DFT results

Q: What does r2SCANh give for barium tin oxide (BaSnO₃) (Pnma)?
A: The calculated band gap is 3.7 eV.
As measured, BaSnO3 (perovskite, Pm-3m) has a band gap of 3.1 eV.

Q: What does PET-OMat-S (machine-learned potential) give for SrCaAg (C2/m) (remark: without LO-TO splitting)?
A: The highest zone-center phonon frequency is 159 cm⁻¹.

Q: What does r2SCAN+D3(BJ) give for TiPt₃S₃Te₃Se₂ (Cm)?
A: The formation energy is -0.6 eV per atom.

Task: estimate the HSE result for Ta-site Ir (Ir_Ta) (next to 3 N and 3 O) in γ-TaNO (1 in 12).
Answer: substitution energy 8.0 eV

Task: estimate the r²SCAN result for La2Al4SnSi3 (Amm2).
Answer: formation energy -0.3 eV per atom

Task: estimate the r2SCAN-L result for a neutral In vacancy (V_In) in Ta₄InC₂As (P6̄m2) (32-atom cell, from the pure elements) (remark: doubtful: it includes the strain energy of another functional's geometry).
Answer: formation energy 1.8 eV

Task: estimate the PET-OMat-S+D3(BJ) (machine-learned potential) result for In-site Re (Re_In) in zinc-blende indium(III) arsenide (F4̄3m) (1 in 16).
Answer: substitution energy 2.9 eV

Q: What does HSE give for NbW3Co4Ge4 (Pm)?
A: The calculated band gap is 0.0 eV.